compound & space group & functional & result \\
\hline
Ni & P63/mmc & r²SCAN & interband ε2 (0.5 eV) 70; interband ε2 (0.75 eV) 49; interband ε2 (1 eV) 42; interband ε2 (1.25 eV) 39; interband ε2 (1.5 eV) 29; interband ε2 (2 eV) 24 \\
orthorhombic TaO$_2$ & Pbca & r²SCAN & states at the Fermi level per eV per atom of its element (Ta 5d) 0.11; states at the Fermi level per eV per atom of its element (O 2p) 0.015 \\
orthorhombic La$_3$Cu$_9$Ga$_2$ & Immm & r²SCAN & permittivity at 633 nm (ε1) -8.9; permittivity at 633 nm (ε2) 17 \\
monoclinic CuFeIrO$_6$ & C2/c & r²SCAN+U & electrons per atom (filled shells, Cu 3d) 9.1; band centre from the valence band top (filled shells, Cu 3d) -3.82 eV; electrons per atom (filled shells, Fe 3d) 5.6; band centre from the valence band top (filled shells, Fe 3d) -6.06 eV; electrons per atom (filled shells, Ir 5d) 6.1; band centre from the valence band top (filled shells, Ir 5d) -4.97 eV \\